{"compound": "GaMn", "space_group": "I4_1/amd, #141", "method": "r2SCAN + spin-orbit coupling", "magnetocrystalline anisotropy constant [MJ/m³]": -0.10, "MAE [meV per magnetic atom]": -0.018, "measured": "GaMn (L1_0, P4/mmm): magnetic anisotropy constant 2.17 MJ/m³ (perpendicular anisotropy, highest reported value)"}
{"compound": "NiCoW", "space_group": "Imm2, #44", "method": "r2SCAN + spin-orbit coupling", "orbital moment μL of W for spins parallel to [−0.71 1 0] [μB]": -0.010, "orbital moment μL of Co for spins parallel to [−0.71 1 0] [μB]": 0.070, "orbital moment μL of Ni for spins parallel to [−0.71 1 0] [μB]": 0.034}